DFT results

DFT-r2SCAN gives O at the coincidence interface of Cu(111) with O-terminated α-quartz SiO2(0001) (lowest-energy site, one solute atom per 0.66 nm², 4:1 surface unit cell match, twist angle 0°, SiO$_{2}$ strain 2.8% and 2.8%) (remark: an idealized interface, with no sites tried inside the SiO2) a nearest Cu neighbour distance from the O solute of 1.85 Å, a Bader charge on the O solute atom of -1.03 e and a volume of the Voronoi polyhedron around the O solute of 11.8 Å³. DFT-r2SCAN predicts that O segregant at the Σ11 (332)[1$\bar{1}$0] STGB in fcc Cu (most stable solute configuration, Γ = 1/1.20 atoms/nm²) has a nearest Cu neighbour distance from the O solute of 2.07 Å, a Bader charge on the O solute atom of -1.12 e and a volume of the Voronoi polyhedron around the O solute of 8.9 Å³.